{"formula": "Fd-3m NdMg2(100) on P63cm GdInO3(10-10)", "xc": "r²SCAN+rVV10", "remark": "this method failed a lab check: work of separation", "work of separation W_sep [J m-2]": 2.61}
{"formula": "1L-PbI₂/1L-BiOI", "xc": "HSE06 with r²SCAN's spin-orbit shift", "computed energy gap of BiOI [eV]": 2.01, "computed energy gap of PbI₂ [eV]": 2.54}